When Li2Ni23O24 (P2/m) (gap: HSE06, wavelength: 589, thickness: 500) is calculated with r2SCAN+U with independent particles and HSE06's gap, the difference in optical absorption threshold between polarizations is 0.04 eV, the absorption coefficient at 589 nm is 0.00 per μm, the theoretical maximum solar cell efficiency for a film 500 nm thick is 0.0 %, the high-frequency dielectric constant ε∞ in the independent-particle approximation is 4.65 and the Abbe no. is 25.6. When BaMg6Al6Ti2O20 (R-3) (gap: HSE06, wavelength: 589, thickness: 500) is calculated with r2SCAN+U with independent particles and HSE06's gap, the difference in optical absorption threshold between polarizations is 0.08 eV, the absorption coefficient at 589 nm is 0.00 per μm, the theoretical maximum solar cell efficiency for a film 500 nm thick is 0.0 %, the high-frequency dielectric constant ε∞ in the independent-particle approximation is 3.30 and the Abbe no. is 46.7. When Mg2Ni2Ta2O9 (P-3c1) (gap: HSE06, wavelength: 589, thickness: 500) is calculated with r2SCAN+U with independent particles and HSE06's gap, the difference in optical absorption threshold between polarizations is 0.08 eV, the absorption coefficient at 589 nm is 0.00 per μm, the theoretical maximum solar cell efficiency for a film 500 nm thick is 0.0 %, the high-frequency dielectric constant ε∞ in the independent-particle approximation is 4.03 and the Abbe no. is 36.6. When Rb2Si4O9 (P63/m) (gap: G0W0, wavelength: 193, thickness: 500) is calculated with r2SCAN with independent particles and G0W0's gap, the difference in optical absorption threshold between polarizations is 0.34 eV, the absorption coefficient at 193 nm is 0.00 per μm, the theoretical maximum solar cell efficiency for a film 500 nm thick is 0.0 %, the high-frequency dielectric constant ε∞ in the independent-particle approximation is 2.48 and the Abbe no. is 111.1. When CsGa4O(OH)3F8 (Cm) (gap: G0W0, wavelength: 589, thickness: 500) is calculated with r2SCAN with independent particles and G0W0's gap, the difference in optical absorption threshold between polarizations is 0.95 eV, the absorption coefficient at 589 nm is 0.00 per μm, the theoretical maximum solar cell efficiency for a film 500 nm thick is 0.0 %, the high-frequency dielectric constant ε∞ in the independent-particle approximation is 2.10 and the Abbe no. is 99.0. When CaAl2ThO6 (Pmn21) (gap: HSE06, wavelength: 193, thickness: 500) is calculated with r2SCAN with independent particles and HSE06's gap, the difference in optical absorption threshold between polarizations is 0.00 eV, the absorption coefficient at 193 nm is 0.00 per μm, the theoretical maximum solar cell efficiency for a film 500 nm thick is 0.0 %, the high-frequency dielectric constant ε∞ in the independent-particle approximation is 3.70 and the Abbe no. is 56.7.